According to r2SCAN meta-GGA, a (11-20) slab of hexagonal SrRbCO3F (P-6m2, hexagonal) (film 5.3 angstroms in thickness) has an ionization energy of 5.39 eV.
At the HSE06 hybrid DFT level, a (110) film of InP (approximately 8 Å thick, with As on the outermost P sites) shows an ionization energy of 5.35 eV.
At the LDA+U level, a sheet of Ga2NiS4 shows an ionization energy of 5.20 eV.
At the rev-vdW-DF2 level, a sheet of monoclinic ordered W0.5Mo0.5Te2 (Cm, monoclinic) (1 layer thick) shows an ionization energy of 5.00 eV.